HSE06 on r2SCAN+rVV10 geometries predicts that planar-constrained hexagonal h-Al0.67Sc0.33N with 8.33% of the cations replaced by Y (stress-free, Al28Sc16Y4N48 SQS supercell, one configuration) (remark: this method missed its lab check) has a calculated band gap (counting any defect levels) of 2.4 eV.